Simulation summary

Task: estimate the RPBE result for Nb diffusion along the Σ13 (431)[$\bar{1}$11] STGB in bcc Mo (remark: the same calculation in r2SCAN missed its lab check).
Answer: ΔE$_{sub}$ of Nb relative to the most stable Nb state there 0.00 eV, relative energy of the substitutional Nb–vacancy pair on Mo sites, referenced to the most stable Nb state there 1.53 eV and ΔE of the Nb interstitial or interstitialcy vs. the most stable Nb configuration there 2.13 eV